First-principles data

Calculations on a C atom (in C3H9HfNO; bonded to 3 H and N) of the adsorbed product of the step (O)2Hf(NEtMe)2* + H2O → (O)2Hf(NEtMe)(OH)* + HNEtMe (earlier: Hf(NEtMe)4 binds at O-H and loses NEtMe as HNEtMe, then the grafted group loses NEtMe as HNEtMe to another O-H) on non-crystalline SiO2 carrying 4.1 OH per nm² of surface (adsorbed at an areal density of 0.69/nm²) with r2SCAN on r2SCAN+rVV10 geometries (remark: one small patch, and a learned potential made the glass; the surface is metastable, as it has a lower form; the product may have lower forms) yield a Bader charge of C (ground state) of 0.33 e, a Bader charge of C (with the core hole, counting its charge) of -0.74 e and an adsorbate's gain of Bader electrons with the core hole (which overstates the charge transfer) of 0.09.